Compound; System; Functional; Result
solid Co(C6H10)(C5H5) (C6H10 has SMILES C=C(C)C(=C)C); molecular crystal, space group P21/c, 4 formula units per primitive cell; rev-vdW-DF2; "d_avg(Co–C) 2.027 Å; shortest intermolecular carbon–hydrogen contact distance 2.71 Å; intermolecular d_min(H···H) 2.20 Å; intermolecular d_min(C···C) 3.62 Å; shortest intermolecular cobalt–carbon contact distance 4.16 Å"
solid Co(C6H10O)(C5H5) (C6H10O has SMILES C=CCOCC=C); molecular crystal, space group P21/c, 4 formula units per primitive cell; rev-vdW-DF2; "d_avg(Co–C) 2.054 Å; shortest intermolecular carbon–hydrogen contact distance 2.58 Å; shortest intermolecular oxygen–hydrogen contact distance 2.46 Å; intermolecular d_min(H···H) 2.21 Å; shortest intermolecular cobalt–carbon contact distance 4.06 Å"
solid Co(C8H12)(C9H7) (C8H12 has SMILES CC1=C(C)C(C)=C1C, C9H7 has SMILES c1cc[c-]2cccc2c1); molecular crystal, space group P21, 2 formula units per primitive cell; rev-vdW-DF2; "d_avg(Co–C) 2.022 Å; shortest intermolecular carbon–hydrogen contact distance 2.67 Å; intermolecular d_min(H···H) 2.35 Å; intermolecular d_min(C···C) 3.65 Å"